According to PET-MAD-S 1.6 (machine-learned potential), La4GePTe2 [Cmmm, orthorhombic] has an energy of formation of -1.61 eV/atom.